Computed values

| Formula | Space group | System | Functional | Remark | Work function Φ [eV] |
|---|---|---|---|---|---|
| tetragonal La3Cr2N6(101) surface | I4/mmm, #139 | 3.7 Å film | HISS | doubtful: this k-mesh is coarse for a metal | 3.54 |
| tetragonal CaLa2Zn(110) surface | P4mm, #99 | 12.9 Å film | v2-sregTM | - | 2.95 |
| monoclinic ZrTi3Nb3(001) surface | P21/m, #11 | 14.6 Å film | r²SCAN | - | 3.23 |
| rhombohedral Zr2Ti2CN3(11-20) surface | R3m, #160 | 4.7 Å film | r²SCAN | - | 3.09 |
| rhombohedral Ti6GaC(11-20) surface | R-3, #148 | 11.6 Å film | LDA | - | 3.44 |
| orthorhombic GeSi3C3Sn(010) surface | Amm2, #38 | 6.9 Å film | PBEsol | - | 4.78 |
| Au4AgSn | C2/m | (100) surface, 9.6 Å film | r²SCAN | - | 4.82 |
| tetragonal RuPtNi2Al4(110) surface | P4mm, #99 | 10.6 Å film | SCAN+rVV10 | - | 4.97 |